With MACE-MPA-0 (machine-learned potential), we obtain for NbRuIr (P6₃/mmc) (remark: without LO-TO splitting) a top optical phonon of 207 cm⁻¹.